HSE06 predicts that the Ca-In pair (Ca_Ga–In_Ga) in wurtzite GaN (P6₃mc, No. 186) (charge +1, spin 1, about Cs symmetry, nucleus: Ga with 4 N at 1.93 to 1.96 Å, 1.96 Å from the atom with the most spin, mean of 2 alike) (remark: the isotropic part lacks core polarization) has an isotropic ⁶⁹Ga hyperfine coupling a of -50.2 MHz and an axial ⁶⁹Ga hyperfine coupling b (A∥ = a + 2b) of 0.95 MHz.